r²SCAN+rVV10 predicts that a surface Zr atom (bonded to 6 O, and to N of the adsorbate; 1.5 Å below the adsorbate-free surface's top heavy atom) beside the adsorbed product of the step O-Zr(C5H5)(NMe2)2* → O-ZrH(C5H5)(NMe2)* + MeN=CH2 (earlier: ZrCp(NMe2)3 binds at O-H and loses NMe2 as HNMe2) on monoclinic ZrO2(-111) hydroxylated to 4.5 bridged OH groups/nm² (coverage 0.75 per nm²) (remark: the product may have lower forms) has a shortest Zr–O bond of 2.08 Å, a longest Zr–O bond of 2.31 Å and a distance from surface Zr to the bonded N atom of the adsorbate of 2.48 Å.